the gas-phase protolysis TaCl5 + N2H4 → Ta(NH2NH)Cl4 + HCl was studied in ωB97X-D3(BJ), where its reaction entropy at 298 K and 1 bar equals -22.1 J/(mol K) and its zero-point contribution to the reaction enthalpy equals -9.1 kJ/mol.